First-principles data

According to HSE06, B₇BeFe₈Li₁₆O₃₂ (C2) has a computed electronic band gap of 1.63 eV.